Computed values

Calculations on defect complex of an oxygen vacancy and an added sulfur atom near the a-Al₂O₃/a-InGa₃Zn₂O₈ heterointerface (distance from interface 1 into the amorphous InGa₃Zn₂O₈: 0.3 Å) with HISS (remark: one site in one model; a metastable level in HSE06; the glass itself may hold the carrier; the passivant doesn't stay bonded at the defect; includes a wider rearrangement of the stack; an unsure charge correction; its depth differs with its charge; the same calculation in HSE06 missed its lab check) yield a trap energy E_T − E_V for the +6/+5 transition, with respect to the a-InGa₃Zn₂O₈ valence band of 3.68 eV. Calculations on O-site N near the a-HfO₂/a-InGa₃Zn₂O₈ interface (a-InGa₃Zn₂O₈ side, 2.3 Å from interface 1, local coordination 2 Ga + 1 In) with r²SCAN (remark: one site in one model; the glass itself may hold the carrier; includes a wider rearrangement of the stack; not converged with the cell's size; its depth differs with its charge; the same calculation in HSE06 missed its lab check) yield a trap energy E_T − E_V for the +5/+4 transition, with respect to the a-InGa₃Zn₂O₈ valence band of 0.19 eV and a trap energy E_T − E_V for the +4/+1 transition, with respect to the a-InGa₃Zn₂O₈ valence band of 1.35 eV.